Relaxed structures from a DFT study of a neutral As atom on N's site in clean GaN(11-20)

They can include metastable forms and reference structures, such as a clean host or a free molecule. Learned potentials proposed many of the starting structures, and made any amorphous part.

A slab (AsGa64H16N63), relaxed in r2SCAN+rVV10 with the first 32 atoms held:
144
Lattice="11.0051 0 0 0 10.3482 0 0 0 25" pbc="T T F"
H 1.093 2.071 6
H 6.595 2.071 6
H 4.41 4.658 6
H 9.912 4.658 6
H 1.093 7.245 6
H 6.595 7.245 6
H 4.41 9.832 6
H 9.912 9.832 6
H 4.145 2.281 6.458
H 9.648 2.281 6.458
H 1.357 4.868 6.458
H 6.86 4.868 6.458
H 4.145 7.455 6.458
H 9.648 7.455 6.458
H 1.357 10.042 6.458
H 6.86 10.042 6.458
Ga 3.668 0 7.284
Ga 9.171 0 7.284
N 3.668 1.949 7.284
N 9.171 1.949 7.284
Ga 1.834 2.587 7.284
Ga 7.337 2.587 7.284
N 1.834 4.536 7.284
N 7.337 4.536 7.284
Ga 3.668 5.174 7.284
Ga 9.171 5.174 7.284
N 3.668 7.123 7.284
N 9.171 7.123 7.284
Ga 1.834 7.761 7.284
Ga 7.337 7.761 7.284
N 1.834 9.71 7.284
N 7.337 9.71 7.284
Ga 0.894 0.03 8.864
Ga 6.396 0.03 8.863
N 0.937 1.975 8.892
N 6.439 1.975 8.891
Ga 4.608 2.617 8.867
Ga 10.111 2.617 8.865
N 4.564 4.562 8.897
N 10.068 4.561 8.892
Ga 0.894 5.203 8.866
Ga 6.396 5.203 8.867
N 0.937 7.148 8.89
N 6.439 7.148 8.89
Ga 4.609 7.79 8.865
Ga 10.112 7.791 8.864
N 4.566 9.735 8.891
N 10.069 9.735 8.89
N 9.18 7.15 10.448
N 1.826 9.738 10.449
N 7.328 9.738 10.447
Ga 3.66 0.028 10.471
Ga 9.163 0.028 10.47
N 3.678 1.978 10.455
N 9.18 1.977 10.45
Ga 1.843 2.614 10.473
Ga 7.345 2.615 10.473
N 1.825 4.563 10.452
N 7.325 4.564 10.458
Ga 3.66 5.2 10.481
Ga 9.161 5.201 10.473
N 3.677 7.15 10.45
Ga 1.843 7.788 10.47
Ga 7.345 7.788 10.469
Ga 0.914 0.026 12.044
Ga 6.416 0.027 12.04
Ga 10.092 2.613 12.046
Ga 0.912 5.2 12.047
N 6.423 7.149 12.05
Ga 4.589 7.786 12.044
Ga 10.093 7.787 12.042
N 0.922 1.975 12.057
N 6.423 1.976 12.056
Ga 4.589 2.614 12.054
N 4.577 4.563 12.075
N 10.081 4.563 12.059
Ga 6.412 5.201 12.056
N 0.922 7.149 12.053
N 4.581 9.737 12.054
N 10.086 9.736 12.051
Ga 3.67 0.029 13.645
Ga 9.171 0.024 13.641
N 3.673 1.98 13.649
N 9.171 1.974 13.634
Ga 1.835 2.611 13.65
Ga 7.336 2.614 13.649
N 1.83 4.56 13.637
Ga 9.16 5.198 13.648
N 3.67 7.143 13.633
N 9.171 7.148 13.629
Ga 1.837 7.785 13.644
Ga 7.337 7.784 13.638
N 1.837 9.735 13.632
N 7.337 9.735 13.625
N 7.323 4.563 13.655
Ga 3.665 5.195 13.674
Ga 0.913 0.027 15.209
Ga 6.418 0.032 15.199
N 0.926 1.977 15.235
N 6.431 1.982 15.235
Ga 4.593 2.607 15.242
Ga 10.091 2.612 15.213
N 10.062 4.562 15.235
Ga 0.896 5.2 15.207
Ga 6.407 5.202 15.247
N 6.428 7.148 15.22
N 0.926 7.151 15.228
Ga 4.594 7.791 15.203
Ga 10.096 7.788 15.205
N 4.582 9.739 15.226
N 10.083 9.739 15.226
N 4.568 4.563 15.293
N 3.671 1.951 16.838
N 9.167 1.97 16.826
N 1.812 4.551 16.81
N 9.176 7.132 16.814
N 3.665 7.157 16.81
Ga 7.364 7.781 16.834
N 1.833 9.727 16.824
N 7.356 9.718 16.789
Ga 3.655 0.003 16.858
Ga 9.163 0.025 16.858
Ga 1.853 2.604 16.87
Ga 7.339 2.599 16.88
N 7.314 4.553 16.873
Ga 3.627 5.212 16.903
Ga 9.15 5.188 16.873
Ga 1.843 7.782 16.865
Ga 0.735 0.143 18.202
Ga 6.268 0.091 18.18
Ga 10.265 2.729 18.206
Ga 0.734 5.316 18.209
Ga 4.772 7.894 18.198
Ga 10.264 7.904 18.196
Ga 4.709 2.561 18.346
Ga 6.342 5.326 18.344
N 6.438 1.898 18.398
N 0.928 1.953 18.416
N 10.068 4.54 18.424
N 0.925 7.127 18.411
N 6.462 7.163 18.386
N 4.578 9.708 18.41
N 10.073 9.714 18.408
As 4.258 4.658 19.27

A slab (AsGa64H16N63), relaxed in r2SCAN+rVV10 with the first 32 atoms held:
144
Lattice="11.0051 0 0 0 10.3482 0 0 0 25" pbc="T T F"
H 1.093 2.071 6
H 6.595 2.071 6
H 4.41 4.658 6
H 9.912 4.658 6
H 1.093 7.245 6
H 6.595 7.245 6
H 4.41 9.832 6
H 9.912 9.832 6
H 4.145 2.281 6.458
H 9.648 2.281 6.458
H 1.357 4.868 6.458
H 6.86 4.868 6.458
H 4.145 7.455 6.458
H 9.648 7.455 6.458
H 1.357 10.042 6.458
H 6.86 10.042 6.458
Ga 3.668 0 7.284
Ga 9.171 0 7.284
N 3.668 1.949 7.284
N 9.171 1.949 7.284
Ga 1.834 2.587 7.284
Ga 7.337 2.587 7.284
N 1.834 4.536 7.284
N 7.337 4.536 7.284
Ga 3.668 5.174 7.284
Ga 9.171 5.174 7.284
N 3.668 7.123 7.284
N 9.171 7.123 7.284
Ga 1.834 7.761 7.284
Ga 7.337 7.761 7.284
N 1.834 9.71 7.284
N 7.337 9.71 7.284
Ga 0.893 0.03 8.864
Ga 6.397 0.03 8.867
N 0.936 1.974 8.891
N 6.441 1.974 8.895
Ga 4.61 2.616 8.865
Ga 10.11 2.616 8.869
N 4.567 4.561 8.888
N 10.067 4.562 8.894
Ga 0.892 5.204 8.861
Ga 6.397 5.204 8.863
N 0.935 7.148 8.889
N 6.44 7.149 8.893
Ga 4.609 7.791 8.863
Ga 10.11 7.791 8.868
N 4.567 9.736 8.891
N 10.067 9.736 8.894
N 1.823 4.564 10.444
N 7.33 4.562 10.444
N 3.677 7.151 10.448
N 1.825 9.738 10.448
Ga 3.66 0.028 10.471
Ga 9.162 0.027 10.478
N 3.679 1.977 10.451
N 9.183 1.977 10.46
Ga 1.843 2.615 10.471
Ga 7.348 2.613 10.478
Ga 3.659 5.201 10.466
Ga 9.162 5.201 10.477
N 9.179 7.151 10.457
Ga 1.842 7.789 10.468
Ga 7.345 7.789 10.475
N 7.327 9.739 10.454
Ga 0.91 0.028 12.041
Ga 4.595 2.612 12.045
N 4.587 4.561 12.044
Ga 0.904 5.201 12.034
Ga 6.421 5.196 12.036
N 0.917 7.15 12.049
Ga 4.593 7.788 12.041
Ga 6.418 0.03 12.052
N 0.921 1.975 12.055
N 6.432 1.978 12.069
Ga 10.092 2.616 12.059
N 10.075 4.564 12.068
N 6.427 7.146 12.062
Ga 10.088 7.786 12.056
N 4.584 9.737 12.055
N 10.08 9.738 12.065
Ga 3.667 0.029 13.642
N 3.678 1.975 13.635
Ga 1.84 2.61 13.644
N 1.836 4.557 13.603
N 7.33 4.561 13.635
Ga 3.655 5.197 13.62
N 3.667 7.148 13.624
Ga 1.832 7.791 13.634
N 1.83 9.739 13.628
N 7.342 9.729 13.634
Ga 9.169 0.031 13.66
N 9.179 1.982 13.66
Ga 7.339 2.603 13.677
Ga 9.172 5.192 13.677
N 9.174 7.142 13.654
Ga 7.346 7.79 13.651
Ga 0.903 0.035 15.204
N 6.437 1.897 15.239
N 0.938 1.981 15.235
Ga 4.621 2.606 15.211
N 4.553 4.559 15.203
N 10.132 4.563 15.244
Ga 0.953 5.2 15.189
Ga 6.348 5.267 15.151
N 0.923 7.151 15.219
N 6.422 7.205 15.248
Ga 4.577 7.8 15.202
Ga 10.096 7.802 15.223
N 4.557 9.739 15.239
N 10.073 9.738 15.244
Ga 6.411 10.306 15.226
Ga 10.098 2.603 15.251
Ga 3.627 0.07 16.844
N 3.702 2.007 16.825
N 1.872 4.554 16.782
N 3.658 7.121 16.794
Ga 1.851 7.788 16.829
N 1.827 9.732 16.797
N 9.235 1.882 16.882
Ga 7.351 2.281 16.943
Ga 1.877 2.617 16.86
Ga 3.678 5.173 16.851
Ga 9.457 5.285 16.944
N 9.225 7.207 16.891
N 7.324 9.691 16.885
Ga 9.186 10.288 16.925
Ga 7.329 7.723 16.954
As 7.325 4.549 17.156
Ga 0.781 0.148 18.215
Ga 10.331 2.727 18.23
Ga 4.602 7.979 18.201
Ga 6.159 0.014 18.288
Ga 4.777 2.737 18.262
Ga 0.944 5.309 18.276
Ga 10.358 7.912 18.273
N 0.998 1.95 18.423
N 1.028 7.14 18.43
N 4.412 9.765 18.45
N 6.372 1.81 18.515
N 10.29 4.544 18.502
N 10.129 9.712 18.488
N 4.349 4.528 18.56
N 6.291 7.306 18.566
Ga 5.924 5.51 18.688

A slab (AsGa64H16N63), relaxed in r2SCAN+rVV10 with the first 32 atoms held:
144
Lattice="11.0051 0 0 0 10.3482 0 0 0 25" pbc="T T F"
H 1.093 2.071 6
H 6.595 2.071 6
H 4.41 4.658 6
H 9.912 4.658 6
H 1.093 7.245 6
H 6.595 7.245 6
H 4.41 9.832 6
H 9.912 9.832 6
H 4.145 2.281 6.458
H 9.648 2.281 6.458
H 1.357 4.868 6.458
H 6.86 4.868 6.458
H 4.145 7.455 6.458
H 9.648 7.455 6.458
H 1.357 10.042 6.458
H 6.86 10.042 6.458
Ga 3.668 0 7.284
Ga 9.171 0 7.284
N 3.668 1.949 7.284
N 9.171 1.949 7.284
Ga 1.834 2.587 7.284
Ga 7.337 2.587 7.284
N 1.834 4.536 7.284
N 7.337 4.536 7.284
Ga 3.668 5.174 7.284
Ga 9.171 5.174 7.284
N 3.668 7.123 7.284
N 9.171 7.123 7.284
Ga 1.834 7.761 7.284
Ga 7.337 7.761 7.284
N 1.834 9.71 7.284
N 7.337 9.71 7.284
Ga 0.896 0.029 8.87
Ga 6.399 0.029 8.868
N 0.938 1.974 8.895
N 6.443 1.974 8.896
Ga 4.611 2.611 8.867
Ga 10.11 2.615 8.869
N 4.574 4.554 8.868
N 10.064 4.561 8.892
Ga 0.889 5.204 8.86
Ga 6.398 5.203 8.865
N 0.938 7.15 8.895
N 6.441 7.149 8.894
Ga 4.611 7.795 8.862
Ga 10.111 7.791 8.867
N 4.567 9.738 8.892
N 10.069 9.736 8.894
N 1.826 4.564 10.442
Ga 3.661 5.199 10.425
N 3.682 7.15 10.448
Ga 3.663 0.031 10.476
Ga 9.164 0.027 10.478
N 3.682 1.977 10.456
N 9.181 1.975 10.458
Ga 1.845 2.613 10.478
Ga 7.345 2.616 10.481
N 7.32 4.564 10.454
Ga 9.15 5.201 10.469
N 9.181 7.152 10.457
Ga 1.846 7.79 10.478
Ga 7.346 7.787 10.478
N 1.828 9.739 10.461
N 7.328 9.738 10.457
N 4.576 4.557 11.997
N 10.078 4.554 12.036
Ga 0.882 5.199 12.021
Ga 4.606 7.8 12.035
Ga 0.915 0.03 12.057
Ga 6.425 0.036 12.056
N 0.928 1.976 12.068
N 6.43 1.986 12.075
Ga 4.585 2.601 12.069
Ga 10.097 2.608 12.055
Ga 6.422 5.191 12.067
N 0.922 7.149 12.062
N 6.433 7.14 12.07
Ga 10.097 7.793 12.051
N 4.597 9.734 12.051
N 10.087 9.74 12.064
Ga 3.545 5.288 13.453
N 3.656 1.878 13.624
N 1.76 4.56 13.617
N 7.416 4.556 13.627
N 3.652 7.219 13.622
Ga 7.369 7.796 13.642
N 7.358 9.731 13.631
Ga 9.189 0.028 13.667
N 9.196 1.977 13.659
Ga 1.849 2.604 13.667
Ga 7.35 2.599 13.677
Ga 9.239 5.193 13.653
N 9.203 7.145 13.655
Ga 1.806 7.797 13.671
N 1.805 9.733 13.663
Ga 3.659 10.289 13.654
Ga 10.115 2.62 15.244
Ga 6.67 5.292 15.242
Ga 10.107 7.784 15.248
Ga 6.449 10.285 15.243
Ga 0.919 0.039 15.255
N 6.486 1.874 15.254
N 0.954 1.994 15.277
Ga 4.597 2.293 15.258
N 10.104 4.572 15.282
Ga 0.948 5.196 15.278
N 0.946 7.147 15.283
N 6.493 7.225 15.263
Ga 4.589 7.725 15.273
N 4.572 9.703 15.284
N 10.086 9.738 15.265
As 4.525 4.565 15.357
Ga 9.167 0.029 16.898
N 3.651 1.879 16.938
N 9.19 1.97 16.853
Ga 1.857 2.603 16.94
Ga 7.366 2.6 16.874
N 7.405 4.547 16.893
Ga 9.199 5.19 16.943
N 9.194 7.138 16.871
Ga 1.815 7.794 16.941
Ga 7.38 7.786 16.931
N 1.809 9.726 16.884
N 7.357 9.72 16.888
N 1.758 4.559 16.988
N 3.644 7.209 16.978
Ga 3.646 10.298 16.965
Ga 3.51 5.297 17.299
Ga 6.264 0.175 18.244
Ga 6.245 5.272 18.25
Ga 0.723 0.154 18.263
Ga 4.755 2.729 18.267
Ga 10.251 2.727 18.264
Ga 0.647 5.323 18.344
Ga 4.815 7.932 18.311
Ga 10.25 7.927 18.265
N 6.447 1.985 18.428
N 6.448 7.086 18.444
N 0.916 1.958 18.48
N 10.008 4.526 18.546
N 0.901 7.133 18.497
N 4.613 9.733 18.517
N 10.056 9.734 18.468
N 4.585 4.521 18.679

A slab (AsGa64H16N63), relaxed in r2SCAN+rVV10 with the first 32 atoms held:
144
Lattice="11.0051 0 0 0 10.3482 0 0 0 25" pbc="T T F"
H 1.093 2.071 6
H 6.595 2.071 6
H 4.41 4.658 6
H 9.912 4.658 6
H 1.093 7.245 6
H 6.595 7.245 6
H 4.41 9.832 6
H 9.912 9.832 6
H 4.145 2.281 6.458
H 9.648 2.281 6.458
H 1.357 4.868 6.458
H 6.86 4.868 6.458
H 4.145 7.455 6.458
H 9.648 7.455 6.458
H 1.357 10.042 6.458
H 6.86 10.042 6.458
Ga 3.668 0 7.284
Ga 9.171 0 7.284
N 3.668 1.949 7.284
N 9.171 1.949 7.284
Ga 1.834 2.587 7.284
Ga 7.337 2.587 7.284
N 1.834 4.536 7.284
N 7.337 4.536 7.284
Ga 3.668 5.174 7.284
Ga 9.171 5.174 7.284
N 3.668 7.123 7.284
N 9.171 7.123 7.284
Ga 1.834 7.761 7.284
Ga 7.337 7.761 7.284
N 1.834 9.71 7.284
N 7.337 9.71 7.284
Ga 6.393 5.206 8.827
Ga 0.893 0.029 8.869
Ga 6.398 0.033 8.866
N 0.936 1.974 8.896
N 6.442 1.974 8.895
Ga 4.61 2.613 8.87
Ga 10.109 2.619 8.874
N 4.566 4.561 8.885
N 10.06 4.562 8.895
Ga 0.881 5.203 8.86
N 6.439 7.149 8.89
N 0.936 7.15 8.896
Ga 4.609 7.794 8.869
Ga 10.11 7.79 8.87
N 4.566 9.738 8.898
N 10.067 9.737 8.896
N 1.819 4.555 10.429
N 7.322 4.56 10.39
Ga 3.625 5.201 10.444
N 7.342 9.735 10.442
Ga 3.659 0.032 10.48
Ga 9.171 0.038 10.483
N 3.681 1.977 10.461
N 9.185 1.989 10.475
Ga 1.845 2.608 10.48
Ga 7.338 2.603 10.493
Ga 9.168 5.191 10.495
N 9.189 7.143 10.467
N 3.675 7.151 10.454
Ga 1.844 7.795 10.477
Ga 7.361 7.802 10.459
N 1.824 9.742 10.459
Ga 6.287 5.296 11.847
N 6.406 1.875 12.04
N 4.509 4.56 12.032
N 10.171 4.559 12.048
Ga 0.982 5.197 12.048
N 6.403 7.222 12.039
Ga 10.123 7.798 12.045
Ga 6.403 10.291 12.046
Ga 0.929 0.031 12.068
N 0.944 1.977 12.081
Ga 4.6 2.603 12.065
Ga 10.105 2.603 12.082
N 0.95 7.148 12.076
Ga 4.556 7.8 12.067
N 4.549 9.734 12.08
N 10.103 9.733 12.054
Ga 3.667 0.036 13.684
N 9.237 1.875 13.671
N 3.691 1.988 13.676
Ga 7.342 2.271 13.689
Ga 1.85 2.615 13.684
As 7.333 4.534 13.699
N 1.853 4.566 13.678
Ga 3.695 5.189 13.696
Ga 9.457 5.291 13.69
N 3.681 7.14 13.677
N 9.241 7.219 13.674
Ga 7.34 7.728 13.694
Ga 1.842 7.783 13.685
N 1.832 9.736 13.67
N 7.337 9.703 13.676
Ga 9.211 10.288 13.682
Ga 10.107 2.606 15.248
Ga 0.927 0.033 15.261
N 6.41 1.874 15.334
N 0.95 1.981 15.281
Ga 4.603 2.606 15.277
N 10.17 4.564 15.328
Ga 0.987 5.198 15.299
N 0.956 7.152 15.291
N 6.406 7.229 15.348
Ga 4.554 7.801 15.276
Ga 10.124 7.8 15.29
N 4.541 9.736 15.284
N 10.098 9.736 15.306
Ga 6.4 10.286 15.294
N 4.499 4.564 15.362
Ga 6.277 5.302 15.536
Ga 3.651 0.029 16.931
Ga 9.16 0.033 16.924
N 3.672 1.971 16.897
N 9.171 1.98 16.868
Ga 1.853 2.606 16.932
Ga 7.344 2.6 16.932
N 1.831 4.549 16.94
Ga 9.155 5.186 16.931
N 3.665 7.139 16.909
N 9.174 7.134 16.886
Ga 1.851 7.788 16.94
N 1.835 9.731 16.886
N 7.351 9.723 16.917
N 7.324 4.555 17.021
Ga 3.627 5.195 17.008
Ga 7.364 7.791 16.98
Ga 0.734 0.145 18.261
Ga 6.243 0.152 18.277
Ga 4.766 2.729 18.284
Ga 10.264 2.737 18.259
Ga 0.714 5.321 18.288
Ga 4.767 7.914 18.275
Ga 10.265 7.911 18.268
Ga 6.247 5.311 18.414
N 0.923 1.953 18.472
N 6.437 1.958 18.496
N 4.566 4.536 18.542
N 10.056 4.542 18.498
N 0.924 7.132 18.482
N 6.429 7.134 18.522
N 4.575 9.722 18.473
N 10.07 9.721 18.476

A slab (AsGa64H16N63), relaxed in r2SCAN+rVV10 with the first 32 atoms held:
144
Lattice="11.0051 0 0 0 10.3482 0 0 0 25" pbc="T T F"
H 1.093 2.071 6
H 6.595 2.071 6
H 4.41 4.658 6
H 9.912 4.658 6
H 1.093 7.245 6
H 6.595 7.245 6
H 4.41 9.832 6
H 9.912 9.832 6
H 4.145 2.281 6.458
H 9.648 2.281 6.458
H 1.357 4.868 6.458
H 6.86 4.868 6.458
H 4.145 7.455 6.458
H 9.648 7.455 6.458
H 1.357 10.042 6.458
H 6.86 10.042 6.458
Ga 3.668 0 7.284
Ga 9.171 0 7.284
N 3.668 1.949 7.284
N 9.171 1.949 7.284
Ga 1.834 2.587 7.284
Ga 7.337 2.587 7.284
N 1.834 4.536 7.284
N 7.337 4.536 7.284
Ga 3.668 5.174 7.284
Ga 9.171 5.174 7.284
N 3.668 7.123 7.284
N 9.171 7.123 7.284
Ga 1.834 7.761 7.284
Ga 7.337 7.761 7.284
N 1.834 9.71 7.284
N 7.337 9.71 7.284
Ga 0.863 5.202 8.841
Ga 0.894 0.033 8.87
Ga 6.407 0.039 8.874
N 0.942 1.973 8.899
N 6.448 1.986 8.91
Ga 4.603 2.598 8.885
Ga 10.115 2.608 8.873
N 4.569 4.552 8.851
N 10.067 4.55 8.874
Ga 6.411 5.192 8.887
N 0.935 7.148 8.894
N 6.45 7.139 8.904
Ga 4.627 7.803 8.851
Ga 10.114 7.797 8.867
N 4.583 9.732 8.882
N 10.068 9.74 8.897
Ga 3.534 5.296 10.288
N 3.661 1.874 10.435
N 1.755 4.559 10.429
N 7.418 4.559 10.444
N 3.659 7.223 10.434
N 7.349 9.733 10.448
Ga 9.18 0.03 10.493
N 9.204 1.977 10.476
Ga 1.855 2.602 10.489
Ga 7.359 2.602 10.506
Ga 9.234 5.197 10.476
N 9.211 7.149 10.47
Ga 1.81 7.8 10.492
Ga 7.378 7.799 10.468
N 1.794 9.734 10.474
Ga 3.649 10.289 10.473
Ga 0.914 0.036 12.084
N 6.491 1.872 12.09
N 0.944 1.987 12.095
Ga 4.597 2.271 12.087
Ga 10.108 2.615 12.083
As 4.58 4.533 12.13
N 10.105 4.566 12.1
Ga 0.941 5.191 12.095
Ga 6.702 5.293 12.086
N 0.935 7.142 12.097
N 6.496 7.221 12.092
Ga 4.596 7.729 12.093
Ga 10.101 7.784 12.084
N 4.584 9.704 12.098
N 10.084 9.737 12.09
Ga 6.459 10.287 12.081
Ga 9.187 0.027 13.695
N 3.653 1.872 13.738
N 9.195 1.975 13.682
Ga 1.847 2.6 13.71
Ga 7.349 2.601 13.681
N 7.422 4.558 13.729
Ga 9.239 5.194 13.73
N 9.202 7.146 13.692
N 3.649 7.22 13.749
Ga 1.801 7.797 13.71
Ga 7.368 7.795 13.725
N 1.802 9.732 13.687
N 7.356 9.73 13.709
Ga 3.657 10.287 13.73
N 1.76 4.558 13.759
Ga 3.534 5.296 13.974
Ga 0.913 0.032 15.281
Ga 6.42 0.038 15.272
N 0.934 1.979 15.306
N 6.432 1.991 15.28
Ga 4.581 2.605 15.28
Ga 10.098 2.608 15.276
N 10.072 4.556 15.344
Ga 0.877 5.2 15.341
Ga 6.414 5.19 15.275
N 6.435 7.142 15.292
N 0.926 7.152 15.316
Ga 4.606 7.801 15.322
Ga 10.097 7.794 15.284
N 4.589 9.736 15.329
N 10.08 9.743 15.295
N 4.564 4.563 15.425
Ga 9.153 0.021 16.928
N 3.671 1.971 16.915
N 9.167 1.965 16.886
Ga 1.85 2.607 16.949
Ga 7.35 2.61 16.924
N 1.831 4.556 16.945
N 7.324 4.554 16.906
N 3.669 7.139 16.934
N 9.167 7.14 16.894
Ga 7.349 7.777 16.934
N 1.838 9.728 16.898
N 7.337 9.725 16.886
Ga 3.656 0.027 16.955
Ga 9.137 5.193 16.957
Ga 1.85 7.782 16.953
Ga 3.65 5.192 17.052
Ga 0.731 0.144 18.271
Ga 6.248 0.145 18.268
Ga 4.772 2.73 18.297
Ga 10.257 2.729 18.273
Ga 0.714 5.317 18.31
Ga 6.241 5.311 18.298
Ga 4.772 7.915 18.302
Ga 10.258 7.909 18.274
N 0.919 1.952 18.489
N 6.443 1.953 18.474
N 10.053 4.536 18.508
N 0.917 7.13 18.496
N 6.436 7.126 18.485
N 4.579 9.725 18.504
N 10.067 9.718 18.479
N 4.581 4.534 18.586
